Calculated properties

Task: estimate the vdW-DF-cx result for neutral interstitial nitrogen in orthorhombic Hf3N2O3 (Cmc21) (32-atom simulation cell).
Answer: total magnetization of the cell 1 Bohr magnetons and largest on-site spin moment 0.326 Bohr magnetons

Task: estimate the TM result for platinum replacing gallium (3-fold site) in tetragonal FeGa3 (P42/mnm) (doped with 8.33% platinum) (remark: doubtful: the moment doesn't fit the electron count, so bands are partly filled on this k-mesh).
Answer: total magnetization of the cell 3.587 Bohr magnetons and largest on-site spin moment 1.112 Bohr magnetons